Calculated properties

[DFT (PBEsol)] CdZn4Se2Te3 (Cm): lowest optical phonon frequency at Γ (imaginary shown as negative) = 40.67 cm⁻¹
[HSE06+D3(BJ)] PdHF6 (C2/m), neutral native palladium interstitial, simulation box of 32 atoms: DOS within ~0.4 eV of E_F = 0.210 states/eV per atom